First-principles data

| Crystal | Symmetry | Method | Result |
|---|---|---|---|
| lead aluminate | Ama2, orthorhombic | r²SCAN | calculated energy gap 4.48 eV |
| HfZr$_{2}$C$_{3}$ | C2/m, monoclinic | r²SCAN | total magnetic moment per atom 0.00 μ_B/atom |
| Pt$_{7}$IrO$_{15}$F | P3$_{2}$, trigonal | B3LYP | density ρ 12.28 g/cc; formation energy with respect to competing phases 115 meV atom⁻¹ |
| BeB2O4 | I-4 | HSE06 | V/N 6.9 Å³ per atom |